Computed values

r2SCAN meta-GGA predicts that ordered Ge₀.₄Si₀.₆ (space group Cm) has a cell length a of 6.766 Å, a unit-cell edge length b of 3.906 Å and a c lattice constant of 16.09 Å.